PBEsol run on Zn2CdS2Se (P3m1) finished: DOS within ~0.2 eV of EF = 0.185 states/eV per atom
r2SCAN+D3(BJ) run on LiO8 (Cm), at 6 GPa finished: DOS within ~0.2 eV of EF = 0.239 states/eV per atom
LAK run on 3R-NbSe2, +1% biaxial strain in the (0001) plane finished: DOS within ~0.2 eV of EF = 0.948 states/eV per atom, average band velocity magnitude at EF = 2.229 10⁵ m/s
HSE03 run on Sr2Mg2Zn2Si3Ge (C2), on the lattice of Sr2Mg2Au2Si3Ge finished: DOS within ~0.2 eV of EF = 0.209 states/eV per atom
BEEF-vdW run on Pd2AgZn (Fm-3m) finished: DOS within ~0.2 eV of EF = 0.221 states/eV per atom, average band velocity magnitude at EF = 8.528 10⁵ m/s
LAK run on Ta3Mo (Fm-3m) finished: DOS within ~0.2 eV of EF = 1.107 states/eV per atom, average band velocity magnitude at EF = 5.706 10⁵ m/s
PBEsol run on TaW2S4 (C2/m) finished: DOS within ~0.2 eV of EF = 0.401 states/eV per atom, Hill-averaged shear modulus GH = 86.01 GPa, Young's modulus (Voigt–Reuss–Hill average) = 215.9 GPa, VRH Poisson's ratio = 0.255, longitudinal acoustic velocity (polycrystalline average) = 5.106 km s⁻¹, shear sound speed (polycrystalline) = 2.928 km s⁻¹
MS1 run on Hf3C (Immm), on the lattice of Ti3C finished: DOS within ~0.2 eV of EF = 0.802 states/eV per atom, average band velocity magnitude at EF = 3.313 10⁵ m/s
WC run on Sc2TiGaC (P4/mmm) finished: DOS within ~0.2 eV of EF = 0.484 states/eV per atom
HISS run on Ti3MoCN (Imm2) finished: DOS within ~0.2 eV of EF = 0.292 states/eV per atom
r2SCAN run on Ni2Si3 (P63/mmc) finished: DOS within ~0.2 eV of EF = 0.267 states/eV per atom
PBEsol run on Zr2PdAl3 (R-3m), +1.5% uniaxial strain along [1-100] finished: DOS within ~0.2 eV of EF = 0.994 states/eV per atom, strain energy Es = 2.332 meV/atom, uniaxial normal stress (compression negative) = 2.915 GPa